First-principles data

NO adsorbed on θ-TaN(0001), with a full layer of NH in the places of the next N, coverage 1.12 per nm², intact | rev-vdW-DF2 (remark: an idealized termination; a bond of the surface opens) | minimum N_ads–N_surf bond length: 1.34 Å